Computed values

Calculations on chain-C6 adsorbed on Mo(110) (chain-C6: a chain of bare carbon atoms) with rev-vdW-DF2 yield a shortest C-Mo distance (adsorbate C, surface Mo) of 2.04 Å and a max. C-C bond length (adsorbate) of 1.44 Å.